Computed values

formula & measured & functional & remark & barrier height Φ$_{Bn}$ [eV] & barrier height Φ$_{Bp}$ [eV] \\
\hline
Pd on CdSe(10-10) & Pd on CdSe: Schottky barrier for electrons 0.42 eV (n-type) & r2SCAN with HSE06 band edges & this method failed a lab check: a barrier's change between two contacts on one III–V crystal; this method failed a lab check: a barrier's change between two nitrides or other such compounds on Si or Ge & 0.128 & 1.29 \\
tetragonal MoSi$_2$(110) contact on monoclinic In$_6$S$_7$(001) & - & r2SCAN+rVV10 with HSE06 band edges & this method failed a lab check: a barrier's change between two metals on one substrate & 0.000258 & 0.705 \\